First-principles data

Task: estimate the r²SCAN result for an O vacancy holding two H (charge +2) in amorphous In-Zn oxide (In:Zn = 1:2) (remark: not checked against measurements; a learned potential made the glass; with the core hole its sign may differ).
Answer: scatter (1σ) of the initial-state O 1s binding-energy shift (among 7 sites, each averaged over the O other than a hydroxyl's within 4 Å of the defect, relative to the same atoms without it) 0.03 eV

Task: estimate the r2SCAN+rVV10 result for initially unpassivated silver (111) surface with sulfur adsorbed to an areal density of 6.9 atoms/nm² (0.86 nm² surface cell) (remark: a rebuilt layer, which a real surface needn't reach).
Answer: mean Bader charge before the modification (surface Ag bonded to 1 S of the added atoms) 0.01 e, mean Bader charge after the modification (surface Ag bonded to 1 S of the added atoms) 0.13 e, mean length of the intact back bonds to Ag before the modification (surface Ag bonded to 1 S of the added atoms) 2.880 Å and mean length of the intact back bonds to Ag after the modification (surface Ag bonded to 1 S of the added atoms) 2.897 Å

Q: What does LC-ωPBE-D3(BJ)/SMD//B3LYP-D4 give for the aqueous oxidation of the Si-Si bond of SiH2-Si on an edge of a ten-atom cage cut from silicon and capped with H, as on a (100) face (a cluster model of silicon) by peracetic acid with HF (3 further explicit waters, etchant at 1 mol/L, its parts already together, multistep oxidation) (remark: this method missed its lab check; the change with temperature is unreliable)?
A: The log10 of the Eyring rate per bond in s⁻¹ (80 °C, 1 mol/L of preassociated etchant) is -9.7.

Q: What does GGA-PBEsol give for Zn-substituted perovskite BaTiO3 (1 Zn on Ba sites per 8 formula units) (P4mm, stress-free) (remark: not checked against measurements)?
A: The lowest zone-center optical phonon (40-atom cell, no LO-TO splitting) is 82 cm-1 and the highest zone-center optical phonon (40-atom cell, no LO-TO splitting) is 786 cm-1.

Q: What does r2SCAN+rVV10 give for the ligand transfer F* + HI → I* + HF, which hands I to a top La atom (originally bonded to 9 F) on LaF3 (0001) surface (1.33 nm² surface cell) (remark: other bonds change too)?
A: The zero-point correction to the adsorption energy before reaction is 0.03 eV and the zero-point correction to the reaction energy (from the separated reactants to the separated products) is 0.08 eV.

Q: What does r²SCAN give for a Cu_Zn center in zinc-blende ZnSe (F-43m) (charge -1, atom: Se with 1 Cu at 2.41 Å and 3 Zn at 2.42 Å, 2.4 Å from the defect)?
A: The Bader charge of Se (ground state) is -0.77 e and the change in the Bader charge of Se (from the perfect crystal) is 0.03 e.

Q: What does r2SCAN+rVV10 give for antipolar orthorhombic Hf0.5Zr0.5O2 (space group Pbca) with an anion-site N fraction of 3.12% and a compensating O-site vacancy fraction of 1.56% (film constrained in plane to the (001) net of the polar phase, biaxially strained by 0%, own lowest-energy orientation, alloy modeled by one Hf16Zr16O61N2 SQS)?
A: The effective coordination number of N is 3.8 and the mean bond length of N is 2.126 Å.

Q: What does transition-state theory on HSE06-D3(BJ)//r2SCAN+rVV10 give for the etch step (*N)2SiF2 + HCl(g) → (*N)SiClF2 + *NH (HCl breaking the Si-N back bond; once the site has reacted with 1 HF) on NH2/NH-terminated β-Si3N4(10-10) (4.5 NH2/nm², 4.5 NH/nm²) (1.32 nm² surface cell) (remark: r2SCAN+rVV10 missed its lab check on barriers; a higher saddle may lie on the way; a proton is already shared or passed in the adsorbed state; the saddle covers only a later part of the step)?
A: The log10 of the rate constant of crossing the barrier in s⁻¹ (from the adsorbed state, 25 °C) is -28.8, the log10 of the rate constant of crossing the barrier in s⁻¹ (from the adsorbed state, 250 °C) is -11.2 and the log10 of the rate constant of crossing the barrier in s⁻¹ (from the adsorbed state, 600 °C) is -1.8.

Task: estimate the optB88-vdW//rev-vdW-DF2 result for SiBr3CH3 adsorbed on Si-terminated HfSi(210) (axes b < c < a) (remark: the same calculation in rev-vdW-DF2 missed its lab check on binding energies).
Answer: harmonic free energy of adsorption at 10 Pa (200 °C) 0.32 eV, harmonic free energy of adsorption at 10 Pa (300 °C) 0.57 eV and harmonic free energy of adsorption at 10 Pa (400 °C) 0.83 eV

Task: estimate the r²SCAN result for lanthanum interstitial in amorphous Ga2O3 (q = +3, cell-to-cell mean) (remark: not checked against measurements; a learned potential made the glass).
Answer: barrier to migrate 10 Å from its lowest site 3.70 eV

Q: What does ωB97M-V/SMD//B3LYP-D4 give for the first transition state in the aqueous cleavage of the Ge-O bond of Ge(GeH3)3-OH (a cluster model of germanium) by water (3 further explicit waters, in pure water, associative path; at this point: Ge-O forms and 2 H transfers)?
A: The Ge-O Wiberg bond order (bond to the leaving group) is 0.40, the intrinsic atomic orbital charge on the central Ge is 0.37 e, the intrinsic atomic orbital charge on the leaving O is -0.72 e and the Ge-O Wiberg bond order (forming bond) is 0.23.

Q: What does optB88-vdW//rev-vdW-DF2 give for N2H4* → NH2NH* + H* on Ru(10-15) precovered with 8.9 NH/nm² (1.35 nm² cell) (remark: the same calculation in rev-vdW-DF2 missed its lab check on clean surfaces' barriers; any barrier to entering the layer is left out)?
A: The energy of the transition state relative to the gas-phase reactant is -0.22 eV.

Task: estimate the PBEsol on HSE06 geometries result for a Ni_Y center in bixbyite Y2O3 (charge -1, spin 1, on the Y site with 6 O at a mean 2.28 Å, about S6 symmetry, nucleus: Ni with 6 O at 2.24 Å, part of the defect and with the most spin).
Answer: net spin on the atom (in its Voronoi cell) 1.576 electrons

Task: estimate the r2SCAN+rVV10 result for tetragonal (P42/nmc) Hf0.5Zr0.5O2 with Er on 6.25% of the cation sites and compensating vacancies on 1.56% of the O sites (clamped to the polar phase's (001) plane at 0% biaxial strain, in its own lowest orientation, one quasi-random Hf15Zr15Er2O63 cell) (remark: this method missed its lab check; the tetragonal cell is distorted, and is tetragonal only on average).
Answer: energy relative to the polar Pca21 film 28.8 meV per formula unit

Task: estimate the collision-limit rate theory on CCSD(T)//ωB97X-D3(BJ) result for the vapor-phase ligand metathesis of HfH3Cl with BH3 giving HfH4 and BH2Cl (remark: not checked against measurements; no saddle was found, and the real rate may be far lower; the pair may be trapped as a complex).
Answer: log10 of an upper bound on the rate constant in cm³ molecule⁻¹ s⁻¹ (100 °C, high-pressure limit) -27.8, log10 of an upper bound on the rate constant in cm³ molecule⁻¹ s⁻¹ (200 °C, high-pressure limit) -23.9, log10 of an upper bound on the rate constant in cm³ molecule⁻¹ s⁻¹ (300 °C, high-pressure limit) -21.4 and log10 of an upper bound on the rate constant in cm³ molecule⁻¹ s⁻¹ (400 °C, high-pressure limit) -19.6

Q: What does r²SCAN give for an O atom (bonded to 2 Ga and 2 Zn; 2.61 Å from the defect) at an O vacancy holding two H (charge +2; as one H on metal and a hydroxyl; the missing O was bonded to 2 Ga and 2 Zn; nearest metals Zn at 1.5 Å, Ga at 1.9 Å, Zn at 2.2 Å, Ga at 2.3 Å and Ga at 3.3 Å) in amorphous In-Ga-Zn oxide (In:Ga:Zn = 1:3:2) (remark: not checked against measurements; a learned potential made the glass; without the cell's charged background, about 0.2 eV higher per unit of positive charge; with the core hole its sign may differ)?
A: The initial-state O 1s binding-energy shift (relative to its element's mean in the defect-free film) is 0.63 eV and the initial-state O 1s binding-energy shift (relative to the same atom without the defect) is 0.17 eV.

Task: estimate the ωB97M-V/SMD//B3LYP-D4 result for the aqueous cleavage of the Zn-Te bond of Zn(OH)(H2O)2-TeH (a cluster model of ZnTe) by HF (3 further explicit waters, etchant at 1 mol/L, a path on which the metal first binds the new group) (remark: this method missed its lab check; a structure keeps a stray imaginary mode; the metal has fewer neighbors than in many solids, so may react far more easily than its film; the metal may hold too few waters; ωB97M-V's barriers on metals are below measured ones).
Answer: Gibbs energy barrier at 25 °C (largest rise from the reactants or any minimum reached first) 43.9 kJ/mol and log10 of the Eyring rate per bond in s⁻¹ (25 °C, 1 mol/L of etchant) 5.1

Task: estimate the collision-limit rate theory on PBE0-D3(BJ)//ωB97X-D3(BJ) result for the vapor-phase ligand metathesis of Ta(CH3)4Cl with Al(CH3)3 giving Ta(CH3)5 and Al(CH3)2Cl (remark: not checked against measurements; no saddle was found, and the real rate may be far lower).
Answer: log10 of an upper bound on the rate constant in cm³ molecule⁻¹ s⁻¹ (100 °C, high-pressure limit) -11.6, log10 of an upper bound on the rate constant in cm³ molecule⁻¹ s⁻¹ (200 °C, high-pressure limit) -11.1, log10 of an upper bound on the rate constant in cm³ molecule⁻¹ s⁻¹ (300 °C, high-pressure limit) -10.7 and log10 of an upper bound on the rate constant in cm³ molecule⁻¹ s⁻¹ (400 °C, high-pressure limit) -10.4

Task: estimate the RPBE//r2SCAN+rVV10 result for the removal of one surface atom as SiF(g) on Si(100)-(2×1), with one Br on each dimer atom, after replacing 5.1 Br per nm² by F (1.18 nm² cell) (remark: not checked against measurements; an upper bound).
Answer: removal energy (at the easiest site found, with any ligands taken from the surface) 5.11 eV

Q: What does r2SCAN-D4//ωB97X-D3(BJ) give for an intermediate formed when TaHBr4 undergoes gas-phase ligand exchange with BH3 to yield TaH2Br3 and BH2Br (singlet, with both the reactant and the product bonds) (remark: not checked against measurements)?
A: The enthalpy at 298 K relative to the separated reactants is -76.3 kJ/mol.

Task: estimate the CCSD(T) with measured sublimation enthalpies result for the reaction of Ni(CO)4 gas with 4 N2O gas to form solid nickel, 4 CO2(g) and 4 N2(g).
Answer: reaction enthalpy at 298 K -13.26 eV

Task: estimate the B2GP-PLYP-D3(BJ)//ωB97X-D3(BJ) result for the gas-phase dissociative electron attachment e⁻ + MnCp(C2H4)(CO)2 → Mn(C2H4)(CO)2⁻ + Cp (remark: not checked against measurements; the double hybrid and the other functionals disagree).
Answer: thermochemical threshold energy at 0 K 4.45 eV

Task: estimate the HSE06-D3(BJ)//r2SCAN+rVV10 result for the reaction O-Ti(NMe2)3* + O3 → O-Ti(NMe2)2(NMeCH2-OOOH)* (oxidant's insertion; following O-H* + Ti(NMe2)4 → O-Ti(NMe2)3* + HNMe2; the grafted Ti is bonded to one O of the surface) on OH-terminated anatase TiO2(001) with 4.7 terminal OH groups per nm² (1.28 nm² surface cell) (remark: not checked against measurements; an electron probably moves on adsorption; one determinant describes ozone poorly; the starting surface has a lower form; the surface has already gained unpaired spins).
Answer: activation barrier (from the adsorbed state) 0.54 eV and overall barrier (largest rise from any state to a later one) 0.54 eV

Task: estimate the HSE06 on r2SCAN+rVV10 geometries result for wurtzite-type AlN with yttrium substituted on 33.3% of the cation sites ((0001) thin film, 0% epitaxial strain, one Al32Y16N48 SQS supercell, lowest unconstrained path found for ferroelectric switching of 48 f.u.).
Answer: computed band gap (at the transition state) 3.8 eV

Q: What does DD-PBE0 on HSE06 geometries give for a W_i center in zinc-blende GaAs (F-43m) (charge +2, spin 1, about C3v symmetry, nucleus: As with 4 Ga at 2.50 to 2.53 Å and 1 W at 2.78 Å, 2.78 Å from the atom with the most spin, mean of 3 alike) (remark: the isotropic part lacks core polarization)?
A: The isotropic ⁷⁵As hyperfine coupling a is 0.09 MHz and the axial ⁷⁵As hyperfine coupling b (A∥ = a + 2b) is 17.2 MHz.

Q: What does r2SCAN on HSE06 geometries give for the (C_Al + Hf_Al) complex in alpha-Al2O3 (R-3c) (charge +1, spin 1/2, about C3 symmetry, nucleus: Al with 6 O at 1.84 to 1.96 Å, 2.95 Å from the atom with the most spin, mean of 3 alike) (remark: this charge is never the stable one; the isotropic part lacks core polarization)?
A: The isotropic ²⁷Al hyperfine coupling a is 5.71 MHz and the axial ²⁷Al hyperfine coupling b (A∥ = a + 2b) is 0.93 MHz.

Task: estimate the binary-encounter-Bethe (BEB) theory on G0W0 levels//ωB97X-D3(BJ) result for gaseous InH3 (name: indium trihydride) (remark: not checked against measurements).
Answer: total electron-impact ionization cross section at 12 eV 0.359 Å², total electron-impact ionization cross section at 15 eV 1.23 Å², total electron-impact ionization cross section at 20 eV 2.61 Å², total electron-impact ionization cross section at 30 eV 4.27 Å², total electron-impact ionization cross section at 50 eV 5.57 Å² and total electron-impact ionization cross section at 70 eV 5.78 Å²

Task: estimate the r²SCAN result for a Zn atom (bonded to 4 O; 3.79 Å from the defect) at an O vacancy holding one H (charge +1; as H on metal; the missing O was bonded to 1 In, 1 Ga and 2 Zn; nearest metals Zn at 1.8 Å, Zn at 1.9 Å, In at 2.2 Å, Ga at 2.3 Å and Zn at 3.4 Å) in amorphous multicomponent oxide with In, Ga and Zn cations in a mole ratio of 2:1:3 (remark: such values missed their lab check; a learned potential made the glass).
Answer: quadrupole coupling C_Q of ⁶⁷Zn 21.0 MHz and field-gradient asymmetry η 0.84

Task: estimate the HSE06 (partly with r2SCAN force constants) + T-matrix and Boltzmann transport result for a P_Te center in cubic ZnTe (-1 charge state, 1 × 10²⁰ defects per cm³, excluding phonon scattering by free carriers) (remark: the same calculation in r2SCAN missed its lab check on dopants that give free carriers; the defect's scattering is probably a little low).
Answer: lattice thermal conductivity at 300 K (free paths limited by boundaries to 20 nm) 2.54 W/(m K), lattice thermal conductivity at 300 K (free paths limited by boundaries to 100 nm) 5.13 W/(m K) and lattice thermal conductivity at 300 K (free paths limited by boundaries to 1000 nm) 9.99 W/(m K)

Task: estimate the RPBE//rev-vdW-DF2 result for the surface reaction CH3CH2I_ads → CH2CH2I_ads + H_ads on Mo(110) with 1.8 × 10¹⁴ cm⁻² of preadsorbed CH2CHCHCH2 (surface cell area 1.12 nm²) (remark: not checked against measurements; an adsorbed state may be short-lived; the layer has a lower arrangement that the search missed).
Answer: reaction energy (each species adsorbed separately) 0.08 eV

Q: What does HSE give for Ru on Ge's site in diamond-cubic Ge (Fd-3m) (at the measured lattice, charge -1, spin 1/2, about C3v symmetry, nucleus: Ge with 4 Ge at 2.44 to 2.45 Å, 7.94 Å from the atom with the most spin, mean of 3 alike) (remark: sensitive to the k-mesh; rough, as it's sensitive to the k-mesh; the isotropic part lacks core polarization)?
A: The isotropic ⁷³Ge hyperfine coupling a is -12.1 MHz and the axial ⁷³Ge hyperfine coupling b (A∥ = a + 2b) is -0.37 MHz.

Q: What does LAK on r2SCAN geometries give for an O atom (bonded to 2 Ga and 1 Zn; 3.39 Å from the defect) at interstitial H (charge -1; as a hydroxyl; nearest metals Ga at 2.5 Å, Ga at 2.7 Å, Ga at 3.1 Å, Ga at 3.3 Å and Ga at 3.3 Å) in gallium zinc oxide (amorphous, 2 Ga per 1 Zn) (remark: such values missed their lab check; a learned potential made the glass; metals trap two of the electrons; includes a lasting rearrangement of the glass)?
A: The quadrupole coupling C_Q of ¹⁷O is 5.02 MHz.